Calculated properties

formula  case  method  remark  result
monoclinic HfO2  Nb(Hf)–F(i) complex, charge +1, spin 1/2, about C1 symmetry, nucleus: Hf with 7 O at 2.06 to 2.27 Å and 1 F at 2.23 Å, 2.2 Å from the atom with the most spin  DD-PBE0 on HSE06 geometries  -  net unpaired spin inside the atomic Voronoi polyhedron -0.002 electrons
OH-terminated α-cristobalite SiO2(101) with 4.9 single Si-OH groups per nm²  band of the O-H stretch of weakly hydrogen-bonded OH bonded to Si (one mode per cell) at the reacting site before the step O-Ru(EtCp)* + N2H4 → O-Ru(NHNH2)* + EtCpH (earlier: Ru(EtCp)(dmpd) binds at O-H and loses dmpd as Hdmpd; dmpd = 2,4-dimethylpentadienyl), 1.6 nm² surface cell  DFT (PBEsol)  not checked against measurements; another conformer than in r2SCAN+rVV10; rough, from few k-points  I_IR per cell (in-plane, x + y) 520 km/mol